Simulation summary

1. RhPt2Al3(110) surface (space group #123), 8.2 Å film: optB86b-vdW N(E) within ~0.2 eV of EF 0.359 states/eV per atom
2. ZrPd7As2 (space group #139): HSE06 hybrid DFT N(E) within ~0.2 eV of EF 0.324 states/eV per atom